C dangling bond with three Si back bonds near the interface of SiO2 on 4H-SiC{0001} polar faces, 0.8 Å into the 4H-SiC from interface 2, the C face, (000-1), of 4H-SiC against SiO2, total charge 0, reaction: C-H → bare C + H on a nearby anion by r²SCAN + harmonic transition-state theory (remark: one path at one site in one model; only H's modes are counted, with one too many at the saddle; no tunnelling; the same calculation in HSE06 missed its lab check) -> kinetic isotope effect on the forward rate, hydrogen over deuterium (at 125 °C) 0.8, kinetic isotope effect on the forward rate, hydrogen over deuterium (at 400 °C) 0.9, kinetic isotope effect on the reverse rate, hydrogen over deuterium (at 125 °C) 0.6, kinetic isotope effect on the reverse rate, hydrogen over deuterium (at 400 °C) 0.7
electron-impact ion-pair formation from gas-phase AlFI2 giving AlFI⁺ and I⁻ by CCSD(T)//ωB97X-D3(BJ) (remark: not checked against measurements) -> thermochemical threshold energy at 0 K 8.18 eV
the gas-phase dissociative electron attachment e⁻ + RuBr2(CO)3 → RuBr2(CO)2⁻ + CO by ωB97M-V//ωB97X-D3(BJ) (remark: not checked against measurements) -> thermochemical threshold energy at 0 K -2.04 eV
β-gallia in C2/m, As_O, O site, CN = 4 (Ga), d_avg = 2.01 Å, M = 0 μB (q = +5), 1 μB (q = +4) by HSE06 (remark: it has rearranged away from the named sites; the same atoms are lower as another defect; one charge is never the lowest (negative U); an unsure charge correction; such values missed their lab check) -> relaxation energy (charge +5, from the geometry of charge +4) 1.95 eV, Huang Rhys factor (charge +5, from the geometry of charge +4) 45, effective phonon energy (charge +5, along the +5/+4 configuration coordinate) 40 meV, effective phonon energy (charge +4, along the +5/+4 configuration coordinate) 30 meV